- KLaRu₂Se₆ (P4/mmm): DFT (PBEsol) (remark: doubtful) magnetic moment 0.19 μ_B/atom
- CsMnCrF₆ (Imma): PBE+U magnetic moment 0.89 μ_B/atom
- Ba₂Mn₂Sb₂O (P6₃/mmc), using the Ba₂Mn₂Bi₂O cell parameters: r2SCAN meta-GGA magnetic moment 1.43 μ_B/atom
- Co2AlO4 (Imma): LAK (remark: not the ground state) magnetic moment 0.99 μ_B/atom
- Fe₃PtNi (P4mm), uniaxially strained by +2.4% along [001], zero transverse strain: DFT (PBEsol) (remark: doubtful) magnetic moment 1.82 μ_B/atom
- rhombohedral BiFeO3 (R3c), at 8 GPa: HSE06 hybrid DFT magnetic moment 0.00 μ_B/atom; vs measured: BiFeO3 (perovskite): saturation moment per atom = 0.01 μB (in a saturating field, 5 K, weak ferromagnetism of canted antiferromagnet, epitaxial film, SQUID magnetometry)
- CrFeCoAg (F-43m): DFT (PBEsol) magnetic moment 1.80 μ_B/atom
- CaMnF₄ (I4/mcm), +2.4% (001) biaxial strain, out-of-plane dimension fixed: r2SCAN meta-GGA magnetic moment 0.83 μ_B/atom